| Compound | Space group | System | Method | Remark | Result |
|---|---|---|---|---|---|
| RbSnBr3 | Pm-3m | +0.5% biaxial strain in the (111) plane | GGA-PBE | - | mean electron effective mass 0.13 electron masses |
| Rb2AgPO4 | P2_1/m | at 3 GPa | r²SCAN | - | theoretical smallest direct gap 2.977 eV |
| PtNi2 | I4/mmm | - | GGA-PBEsol | - | volume 12.1 Å³ per atom |
| NbMo2Si6 | C2/m | - | PET-MAD-S 1.6 (machine-learned potential) | - | bulk modulus 173 GPa |
| BiSbSTe2 | - | two-dimensional crystal, +0.5% biaxial strain in its plane | CHGNet 0.3.0 (machine-learned potential) | - | energy relative to the unstrained cell 0.109 meV/atom; mean in-plane stress, positive in tension 0.113 N/m |
| Zr3Ti3In2C2 | P-4m2 | +2.25% biaxial strain in the (001) plane | GGA-PBEsol | - | density of states within about 0.2 eV of the Fermi level 0.708 states/eV per atom; energy relative to the unstrained cell 16.33 meV/atom; mean in-plane stress, positive in tension 6.622 GPa |
| MoNbSe4 | P-6m2 | -0.8% biaxial strain in the (0001) plane | DFT-LDA | - | density of states within about 0.2 eV of the Fermi level 0.470 states/eV per atom |
| PdNi3Si4 | Pm | - | DFT-LDA | - | volume 12.3 Å³ per atom |
| Ca2In3As3 | P4mm | -0.5% uniaxial strain along [110] | SevenNet-l3i5 (machine-learned potential) | - | energy relative to the unstrained cell 0.028 meV/atom; uniaxial stress, positive in tension -0.073 GPa |
| GeTiO4 | P6_3 | - | SCAN | doubtful | mean electron effective mass 3.62 electron masses |
| ordered Ge0.5Sn0.25Si0.25O2 | Immm | -2.4% biaxial strain in the (010) plane | PBE0@PBE | - | theoretical band gap 5.10 eV |
| NaNdS2 | R-3m | +1% biaxial strain in the (0001) plane | GGA-PBE | - | strain normal to the (0001) plane -0.806 % |